Simulation summary

| crystal | symmetry | system | theory | result | experimental value |
|---|---|---|---|---|---|
| hexagonal In₂ZnS₄ | P6₃mc, no. 186 | - | r2SCAN+rVV10 | density 4.42 g/cm³; energy above competing phases 79 meV/atom; cohesive energy 3.51 eV/atom | In2ZnS4 ((III)a layered polytype, R3m): density 4.42 g/cm³ |
| Co₁₇Sc₂ | R3̄m, no. 166 | - | PBE | net magnetic moment 1.35 μB/atom | - |
| CeBaO₃ | R3̄, no. 148 | - | r²SCAN | density 5.83 g/cm³; energy above competing phases 69 meV/atom; cohesive energy 6.27 eV/atom | CeBaO3 (tetragonal): density 6.363 g/cm³ |
| Ni₃ScB₂ | P6/mmm, no. 191 | - | r²SCAN | shear modulus 115 GPa; Young's modulus 294 GPa | - |
| Fe₂BaO₄ | P6₃22, no. 182 | - | HSE06 | formation energy -2.15 eV/atom | - |
| (C₂H₄O₂)₂(Cl₂) | P1̄, no. 2 | - | r2SCAN+D4 | volume 11.8 Å³/atom | - |
| AlAgNa₂P₂ | Ibam, no. 72 | - | HSE06 | net magnetic moment 0.00 μB/atom | - |
| SiC | Cm, no. 8 | - | PBE | formation energy 0.09 eV/atom | SiC (cubic, F-43m): formation enthalpy -66.9 kJ/mol (298 K) |
| CoMgF₆ | R3̄, no. 148 | - | r2SCAN+U | density 3.66 g/cm³; energy above competing phases -22 meV/atom | - |
| Zr7Cu2Te2 | C2/m | no spin | r²SCAN | density 7.38 g/cm³; cohesive energy 5.17 eV/atom; states at Fermi level 1.042 per eV per atom | - |
| C14 Mn₂Ti | - | - | r²SCAN | largest atomic moment 2.86 μB; magnetisation 0.00 T; size of the spin polarisation at Fermi level 0.0 % | - |
| Li₇N₂Cl | Cmcm, no. 63 | - | HSE06 | calculated band gap 2.98 eV | - |
| CdLuB | P3̄m1, no. 164 | - | r²SCAN | density 9.53 g/cm³; energy above competing phases 109 meV/atom; cohesive energy 4.28 eV/atom; states at Fermi level 0.56 per eV per atom | - |
| Ru₄Re₃Lu₁₂ | P6̄, no. 174 | - | r²SCAN | volume 21.7 Å³/atom | - |
| ZnPtO3 | R-3 | - | HSE06 | calculated band gap 3.36 eV | - |
| InAuHf | F4̄3m, no. 216 | - | r²SCAN | formation energy -0.51 eV/atom | - |
| Gd2PbGe2 | P4/mbm | - | r²SCAN | shear modulus 16 GPa; Young's modulus 46 GPa | - |
| Ca5Pb3 | P63/mcm | - | r²SCAN | calculated band gap 0.00 eV | - |
| RbOH·H₂O | Cm, no. 8 | - | r2SCAN+D3 | formation energy -1.33 eV/atom | RbOH(H2O) (phase not stated): formation enthalpy -177.8 kcal/mol (298 K) |
| Ba5Tl2Pb | I4/mcm | - | r2SCAN+rVV10 | volume 43.6 Å³/atom | - |
| BeLi₄P₂ | P4̄m2, no. 115 | - | LAK | volume 12.7 Å³/atom | - |
| Ca₂Tl₂O₅ | Cmcm, no. 63 | - | r²SCAN | formation energy -1.87 eV/atom | - |
| HgTl₂I₄ | Fd3̄m, no. 227 | - | r2SCAN+rVV10 | density 5.99 g/cm³; energy above competing phases 76 meV/atom; cohesive energy 2.11 eV/atom | - |
| marcasite-type FeP₂ | Pnnm, no. 58 | - | evGW0 from PBE | least direct gap by evGW0 0.81 eV | - |